DFT results

We ran MACE-MPA-0 (machine-learned potential) on rock-salt TiN (remark: without LO-TO splitting) and found that its maximum zone-center phonon frequency (no LO-TO splitting) is 448 cm^-1. We ran PBEsol on tetragonal Al2 C1 Os6 (space group P4/mmm) (with the lattice vectors of Fe6Al2C) and found that its nearest-neighbor distance averaged over all atoms is 2.146 Å and its average Os-site bond length (first coordination sphere) is 2.410 Å. When Ge (Fd-3m) is measured, the bulk modulus is 76 GPa (isotropic aggregate from single-crystal data). We ran PBEsol on diamond-cubic Ge (space group Fd-3m) and found that its bulk modulus K is 69 GPa. We ran PBE on Li2PdP2O7 (space group Imma) and found that its computed band-gap energy is 0.89 eV.